| Crystal | Space group | Theory | Directional harmonic mean hole mass ⟨1/m_h*⟩⁻¹ [m₀] |
|---|---|---|---|
| orthorhombic NaCa2TaO5 | Immm, No. 71 | DFT (r2SCAN) | 1.988 |
| In4AlAsP4 | R3m | DFT (r2SCAN) | 0.204 |